According to mBEEF, LiLaGe2 (space group Pnma) has a density of states within about 0.4 eV of the Fermi level of 0.255 states/eV per atom.
At the DFT (PBEsol) level, Ru substituting for In (site 2 of 6) in In6Al2P7Sb (space group R3m) (1 in 18) shows a net spin moment of the cell of 1 μB and a largest spin moment on one atom of 0.345 μB.